1. cubic RbMnBr₃ (Pm3̄m), transition: Néel: r²SCAN fit to orders Curie-Weiss temperature from energy mapping -285 K, magnon bandwidth from energy mapping 22 meV, spin-wave velocity vsw from exchange constants fitted to different magnetic orders 9.9 km/s
2. NiMn2O4 (Imma): PBE+U density ρ 4.97 g/cm3
3. trigonal Ir₂MoO₆ (P312): r²SCAN formation energy -1.32 eV per atom
4. orthorhombic PaTaO₅ (Pma2): r²SCAN cell volume per atom 14.3 A^3/atom
5. FeInF6 (Imma): r²SCAN+U net magnetization 0.00 Bohr magnetons per atom
6. trigonal Bi (P3̄m1): r²SCAN calculated electronic band gap 0.00 eV [expt.: Bi (phase not stated): band gap 0.8 eV (monolayer, planar honeycomb bonded to SiC(0001), topologically nontrivial gap)]
7. triclinic Cs₃Zn₄Sb₅O₁₈ (P1̄): r²SCAN+rVV10 net magnetization 0.00 Bohr magnetons per atom
8. Ba2TiO4 (Fmm2): derived from the RPA on formation and cohesion (on PBEsol's orbitals) RPA formation energy per O atom -5.63 eV
9. hexagonal Co₇Ge (P6̄m2): r²SCAN cell volume per atom 11.0 A^3/atom
10. Gd2Co3As (R-3m): r²SCAN formation energy -0.36 eV per atom
11. monoclinic VOBrCl (C2): r²SCAN+rVV10 density ρ 3.80 g/cm3, energy relative to competing phases 1 meV atom⁻¹, cohesive energy (E_coh) 4.46 eV per atom
12. orthorhombic Ta₄RuB₄ (Immm): GGA-PBE formation energy -0.74 eV per atom
13. Sc2BC2 (I4/mmm): r²SCAN+rVV10 formation energy -0.72 eV per atom
14. cubic AgAuCd₂ (Fm3̄m): r²SCAN density ρ 11.75 g/cm3, energy relative to competing phases 3 meV atom⁻¹, cohesive energy (E_coh) 2.27 eV per atom, total DOS at the Fermi energy 0.24 per eV per atom
15. BaTiSe3 (P63mc): HSEsol formation energy -1.72 eV per atom
16. tetragonal Cs₂SrTa₂O₇ (I4/mmm): r²SCAN cell volume per atom 16.2 A^3/atom